Calculated properties

When Sr14Ge11N6 (Pmmn, no. 59) is calculated with r2SCAN+rVV10, the spin polarisation of the current, negative for the minority spin is 0.00 %, the root-mean-square Fermi velocity is 4.46 10⁵ m/s, the lowest plasma frequency of any direction is 0.83 eV, the resistivity times mean free path is 52.0 10⁻¹⁶ Ω m², the resistivity times mean free path, along the best axis is 23.1 10⁻¹⁶ Ω m² and the resistivity times mean free path, along the worst axis is 224.5 10⁻¹⁶ Ω m².
When ordered Mg0.8Zn0.2Se (R3m, no. 160) is calculated with r2SCAN+rVV10, the shear modulus is 19 GPa and the Young's modulus is 50 GPa.
When Y2Sn2O5S2 (I4/mmm) is calculated with r2SCAN+rVV10, the shear modulus is 56 GPa and the Young's modulus is 148 GPa.
When the (110) surface plane of CoGe2 (Fm-3m, no. 225) (nonmagnetic calculation) is calculated with PBEsol, the work function is 4.71 eV.
We ran phonons at Γ and the response to a field (r2SCAN+U) on VCu2LiO4 (I-42m, no. 121) (temperature: 600, bands: hse06, carriers: holes, doping: 19) and found that its static permittivity, as AMSET was given it is 9.4 and its polar phonon's effective energy is 54 meV.
When PbCsSb (P3m1, no. 156) (temperature: 600, bands: hse06, carriers: holes, doping: 19) is calculated with derived from strained cells' stresses (r2SCAN+rVV10), the speed of longitudinal sound is 2.5 km/s.
When NaZnMoO5H (Pnma, no. 62) is calculated with the Bethe-Salpeter equation (on r2SCAN's bands), the binding energy of the lowest singlet exciton by the Bethe-Salpeter equation is 1.331 eV, the height of the lowest singlet exciton above the lowest triplet is 375.2 meV, the best-polarised oscillator strength of the first bright exciton is 0.5 per nm³, the total oscillator strength of the first bright exciton is 0.16 per nm³, the separation of the lowest singlet from the first that isn't dark is 0.000 meV and the height of the first bright exciton above the lowest singlet is 355 meV.
We ran HSE06 on ordered Cs0.75Li0.25SiAsTe (R3m, no. 160) and found that its theoretical least direct gap is 2.31 eV and its theoretical band gap with spin-orbit coupling is 2.06 eV.